formula & symmetry & system & functional & remark & result \\
\hline
O1 Sr2 Te1 & P4/nmm, #129 & neutral missing Sr atom (10-fold site), 32-atom supercell & HSE & - & computed maximum gap around the Fermi energy 1.763 eV; computed HOMO-LUMO energy gap ΔE_HL 1.763 eV \\
As2 La1 Li3 & P-3m1, #164 & (10-10) slab, 7.5 Å thick & vdW-DF2 & - & ionization potential 4.1 eV \\
akimotoite (magnesium metasilicate) & R-3, #148 & Ta-on-Mg substitution, 1 in every 8 substituted & GGA-PBEsol & - & ΔE_sub 6.4 eV \\
Fe1 Mn3 Nb4 & Pmmm, #47 & neutral Nb on the Mn site (site 2 of 2), 32-atom supercell & BEEF-vdW & - & mean density of states in a window of roughly ±0.4 eV centred on E_F 0.664 states/eV per atom; spin polarization near the Fermi level 20.12 %; total spin magnetic moment of the cell 1.849 Bohr magnetons; largest local spin magnetic moment μ_spin 0.921 Bohr magnetons \\
Mg1 Se2 & C2/m, #12 & (001) slab, 9.7 Å thick & HSE & - & computed energy band gap 2.1 eV \\
Ag6 Au2 Mn1 & C2/m, #12 & - & GGA-PBEsol & - & aggregate compressional wave velocity V_P 3.790 km s⁻¹; transverse wave speed c_T in a polycrystalline solid 1.702 km s⁻¹; θ_D^el 224.6 K \\
Cr2 Cu1 Ti6 V6 & Fmmm, #69 & - & r²SCAN & doubtful: the cell and its end members may not have kept one structure & Ti₂V₂Cu–Ti₂V₂Cr mixing energy (I4/mmm endmembers as reference) -36.38 meV atom⁻¹ \\
La1 O2 & C2/m, #12 & (010) slab, 4.1 Å thick & GGA-PBEsol & - & γ_surf 0.9 J/m2 \\
half-Heusler ScNiSb & F-43m & (110) surface, 12.8 Å film & GGA-PBEsol & - & γ_surf 1.6 J/m2 \\
Hf2 Nb1 Sb1 & P4/mmm, #123 & Ti-on-Nb substitution, 1 in every 8 substituted & r²SCAN+SOC & - & ΔE_sub 0.1 eV \\
As2 Ca1 Co4 & - & slab model of the (100) surface, slab thickness of about 14 Å, indexed in the ordered cell, As atoms nearest the surface replaced with Sb & HSE & - & mean density of states in a window of roughly ±0.2 eV centred on E_F 0.185 states/eV per atom; spin polarization near the Fermi level 36.25 %; largest local spin magnetic moment μ_spin 1.953 Bohr magnetons \\
Al1 Pd1 Y4 Zn2 & R-3m, #166 & (10-10) slab, 7.2 Å thick & HSEsol & - & mean density of states in a window of roughly ±0.2 eV centred on E_F 0.687 states/eV per atom \\